DFT results

PBEsol run on Si: silicon with 1 C, 1 P and 1 H added, and 1 Si removed, in charge state +2, structure 925d74 finished: energy from the start = 0.11 eV